The reaction O-H* + (O)2SiCl2* → (O)3SiCl* + HCl (later ligand exchange; following O-H* + SiCl4 → O-SiCl3* + HCl and then O-H* + O-SiCl3* → (O)2SiCl2* + HCl; the grafted Si is bonded to two O of the surface) on amorphous SiO2 with 4.1 OH groups per square nanometer (1.45 nm² cell) was studied in rev-vdW-DF2//r2SCAN+rVV10 (remark: r2SCAN+rVV10 missed its lab check on barriers; a higher saddle may lie on the way; may be largely strain; one patch of a glass that a learned potential made), where its activation energy equals 1.89 eV and its reverse barrier from the adsorbed products equals 1.14 eV.
Within HSE06-D3(BJ)//r2SCAN+rVV10 with a CCSD(T) cluster correction, the etch step (*Si)3Si• + HCl(g) → (*Si)3SiCl + H(g) (the dangling bond taking Cl from HCl) on Si(111) with a monolayer of H (one on each outermost Si atom) (1.15 nm² cell) (remark: this method missed its lab check on barriers; semilocal DFT tends to lower or remove radicals' barriers) is found to have an Ea (from the adsorbed state) of 0.96 eV, a ΔE‡ measured from the separated reactants of 0.84 eV and a reverse barrier from the adsorbed products of 0.54 eV.
Within ωB97M-V//r2SCAN+rVV10 with a CCSD(T) cluster correction, the reaction Cl* + H* → HCl(g) (recombinative desorption) at the two atoms of one dimer (Ge-Cl and Ge-H) on H-terminated Si(001)-(2×1) except at the reaction site (2.36 nm² cell) (remark: r2SCAN+rVV10 missed its lab check on barriers; no saddle was found) is found to have an activation energy of 2.19 eV.
Within HSE06-D3(BJ)//r2SCAN+rVV10, the reaction O-H* + Hf(NO3)4 → O-Hf(NO3)3* + HNO3 on beta-Si3N4 (0001) with 6.0 OH and 6.0 NH groups per nm² (1.50 nm² cell) (remark: r2SCAN+rVV10 missed its lab check on barriers; includes a surface proton's move; the slab has a lower form) is found to have an activation barrier relative to the adsorbed state of 1.08 eV.